According to r2SCAN, rhombohedral RhSc2Zn3 in #166 has a bulk resistivity times mean free path along the axis where the product is largest of 12.0 ×10⁻¹⁶ Ω m².
At the r2SCAN level, orthorhombic AgAl3La in #63 shows a bulk resistivity times mean free path along the axis where the product is largest of 21.0 ×10⁻¹⁶ Ω m².